Computed values

We ran PET-OMAD-S (machine-learned potential) on rhombohedral HfSeH2 in R3m, #160 and found that its mean atomic volume is 11.6 Å³/atom.

When rhombohedral Co3NiGeSi3 in R3, #146 is calculated with r2SCAN meta-GGA, the E_f is -0.36 eV/atom.